First-principles data

[rev-vdW-DF2] α-PbO in P4/nmm, 2D sheet, N = 4 layers: mean NN distance = 2.340 Å, vertical distance between the top and bottom atoms = 17.63 Å, mean interlayer distance = 5.078 Å
[DFT-r2SCAN] Heusler LiPd2Ge: V/N = 13.7 Å³/atom